When Mg15MnSe16 (space group Im-3m) is calculated with DFT (r2SCAN), the theoretical energy band gap is 2.03 eV.
We ran DFT (r2SCAN) on Cr2CuB2 (space group I-4m2) and found that its theoretical energy band gap is 0.00 eV.
When MgZnSiO4 (space group Pnma) is calculated with hybrid DFT (HSE06), the theoretical energy band gap is 5.21 eV.
We ran DFT (r2SCAN) on CrZr$_{2}$V$_{2}$O$_{12}$ (space group Pbcn) and found that its theoretical energy band gap is 2.43 eV.